Calculated properties

r2SCAN run on RhRuSr2Si2 (001) [#115], outermost layer Sr, subsurface Si finished: work function Φ = 2.5 eV